Calculated properties

r2SCAN predicts that the (20-21) surface of Nb4GaC2 (P63/mmc) has a vacuum work function of 4.06 eV.

r2SCAN predicts that a (114) slab of Tc3Co4Si (#139) has a vacuum work function of 4.89 eV.

r2SCAN predicts that a (102) slab of MoCoB2 (#62) has a vacuum work function of 3.91 eV.

r2SCAN gives a (21-30) slab of Zr5Si3B (#193) a vacuum work function of 4.26 eV.

r2SCAN predicts that the (103) surface of Ir3Si (I4/mcm) has a vacuum work function of 5.03 eV.

r2SCAN predicts that a (100) slab of Sc6Pd5 (#71) has a vacuum work function of 3.58 eV.

PBEsol predicts that a (010) slab of LaIrIn2 (#63) has a vacuum work function of 3.17 eV.

r2SCAN gives the (103) surface of HfTi2N3 (Immm) a vacuum work function of 2.43 eV.

r2SCAN gives a (100) slab of HfZrC (#12) a vacuum work function of 4.50 eV.

r2SCAN+rVV10 gives a (110) slab of B2 ScAu a vacuum work function of 3.79 eV.

r2SCAN predicts that a (021) slab of ZrSi2-type HfGe2 has a vacuum work function of 4.65 eV.

r2SCAN predicts that the (10-1) surface of La4Co2Sn5 (C2/m) has a vacuum work function of 3.05 eV.